Calculated properties

When the surface step MoOCl₃* + Zn* → MoOCl₂* + ZnCl* on the (110) face of molybdenum is calculated with rev-vdW-DF2 (remark: this method puts whole depositions too far uphill), the reaction energy with each species adsorbed separately is 0.28 eV.
We ran r2SCAN+rVV10//rev-vdW-DF2 on the surface step CHC(O)O* + O* → CC(O)O* + OH* on the (10-15) face of ruthenium (remark: not checked against measurements) and found that its reaction energy with each species adsorbed separately is -0.21 eV.